Computed values

| compound | symmetry | theory | volume [Å³ per atom] |
|---|---|---|---|
| rhombohedral AuCo2Ge4 | R-3m | r2SCAN | 15.4 |